When the recoil ejection of SiH3 from the surface of hydrogen-terminated silicon (111) surface (one H per topmost atom) after uptake of 3.5 HCl per square nanometer (SiH3 group with 1 Si–Si back-bond and its Si at 0.89 Å below the outermost atom, launched as a whole with 3.985 eV along the outward normal, 1.15 nm² surface cell, T = 0 K, single trajectory) is calculated with r2SCAN molecular dynamics, the kinetic energy of SiH3 along the surface normal at t = 10.48 fs is 3.30 eV, the kinetic energy of SiH3 along the surface normal at t = 23.16 fs is 2.20 eV, the kinetic energy of SiH3 along the surface normal at t = 38.56 fs is 1.28 eV, the kinetic energy of SiH3 along the surface normal at t = 60.56 fs is 0.58 eV and the kinetic energy of SiH3 along the surface normal at t = 91.36 fs is 0.26 eV.